First-principles data

PBE run on SnMoS4, sheet finished: lattice constant a = 3.345 Å, lattice constant b = 6.313 Å, mean distance to the nearest neighbour = 2.459 Å, height between the outermost atoms = 3.139 Å, shortest distance from Mo to its first shell of neighbours = 2.407 Å, longest distance from Mo to its first shell of neighbours = 2.439 Å
r2SCAN run on YScInN3 (Imm2), on the lattice of YScGaN3 finished: mean distance to the nearest neighbour = 2.222 Å, mean distance from the In site to its 6 nearest neighbours = 2.300 Å
r2SCAN+D3(BJ)-ATM run on LaAgOSe (P3m1) finished: energy of formation = -1.83 eV/atom
GFN1-xTB (tight binding) run on dhcp copper, uniaxial [11-20] strain of +1% (remark: without LO-TO splitting) finished: top optical phonon = 149 cm-1
r2SCAN run on Cu2GeO4 (I-42m), constrained to the Cu2SiO4 lattice finished: mean distance to the nearest neighbour = 1.802 Å, mean distance from the Ge site to its 4 nearest neighbours = 1.761 Å
PBE run on Sn2Zn3O5 (R3m) finished: energy of formation = -1.15 eV/atom
PET-MAD-S 1.6 (machine-learned potential) run on Cd3SeTe2 (Imm2) finished: volume = 33.0 Å³/atom
PBEsol run on Al7P3Sb4 (R3m) (remark: doubtful) finished: mean electron mass = 0.37 m_e
LDA run on ordered MoS1.25Se0.75 (P3m1), ε_biax = -2% in the (0001) plane finished: calculated band gap = 0.30 eV
HSE06@PBE run on ordered Ga0.5Al0.5Sb (Cm), uniaxial [010] strain of -1.5% finished: calculated band gap = 1.21 eV
PBEsol run on TiSnO4 (F-43m) finished: calculated smallest direct gap = 3.890 eV
PET-OMat-S (machine-learned potential) run on ordered Mg0.5Hg0.5Se0.5Te0.5 (Pmm2) finished: energy of formation = -0.60 eV/atom